First-principles data

Within HSEsol, K2AgI3 (Pnma) is found to have an energy of formation of -1.20 eV per atom.
Within r²SCAN, Mg2ZnNi3O6 (P2/m) is found to have an energy of formation of -1.84 eV per atom.
CdNiO3 (P6_3/mmc) was studied in r²SCAN+U, where its energy of formation equals -0.77 eV per atom.
Within r²SCAN+rVV10, K5CuO2Te (P4/mmm) is found to have an energy of formation of -1.24 eV per atom.
Experiment gives IrS2 (orthorhombic, Pnma) a formation enthalpy of -133.1 kJ/mol (298 K). iridium disulphide (Pnma) was studied in r²SCAN, where its energy of formation equals -0.43 eV per atom.
Mg2CrO4 (Fd-3m) was studied in r²SCAN+U, where its energy of formation equals -2.58 eV per atom.
BaCa2 (P6/mmm) was studied in r²SCAN, where its energy of formation equals 0.05 eV per atom.
AlMoCl6 (C2/m) was studied in r²SCAN+rVV10, where its energy of formation equals -1.56 eV per atom.
LiYBe2F8 (I-4m2) was studied in HSE06, where its energy of formation equals -3.65 eV per atom.
Zr2OsTe2 (P63/mmc) was studied in r²SCAN+rVV10, where its energy of formation equals -0.40 eV per atom.
Ho3Cu3Bi4 (I-43d) was studied in PBE, where its energy of formation equals -0.50 eV per atom.
Within r²SCAN+U, NiF3 (P-1) is found to have an energy of formation of -1.84 eV per atom.
In experiments on CuP2 (P21/c), the formation enthalpy is -121 kJ/mol (298.15 K). Within r²SCAN, copper diphosphide (P2_1/c) is found to have an energy of formation of -0.17 eV per atom.
LiH2(BH4) (Fdd2) was studied in HSE06, where its energy of formation equals -0.22 eV per atom.
Within PBE, Mo5CoB4 (P4/m) is found to have an energy of formation of -0.40 eV per atom.
Measurements on NaB3O5 (monoclinic, P21/c) find a formation enthalpy of -2299.1 kJ/mol (298 K). Within PBE, sodium triborate (P2_1) is found to have an energy of formation of -2.36 eV per atom.